First-principles data

We ran HSE06 on ScRh4 [C2/m] and found that its density of states N(E) averaged over approximately E_F ± 0.4 eV is 0.657 states/eV per atom.
When Au substituting for Zn (next to 4 Ag and 8 Zn) in Ag4Zn5 [I4/mmm] (1 in 15) is calculated with PBEsol (remark: doubtful), the density of states N(E) averaged over approximately E_F ± 0.4 eV is 0.257 states/eV per atom.
We ran LDA on a nanosheet of BiSbSeTe2 (remark: doubtful) and found that its electron affinity is 4.8 eV.
When Ga2Al2BaO7 [P63/m] is calculated with PBEsol, the mean high-frequency relative permittivity is 3.524, the orientationally averaged refractive index in the long-wavelength limit is 1.877 and the n_e − n_o is 0.011.